MnCuAs (P4/nmm) by DFT-HSE06 (remark: not the ground state; doubtful: it relaxed to a cell whose proportions differ from the given one's by over 8%) -> V/N 16.2 Å³ per atom